First-principles data

[LDA] ordered Si₀.₅Ge₁.₅N₂O (P1, triclinic) (remark: doubtful: it includes the strain energy of another functional's geometry): energy of mixing ΔE_mix (reference states: Si₂N₂O and Ge₂N₂O, both in space group Cmc21) = 1.775 meV/atom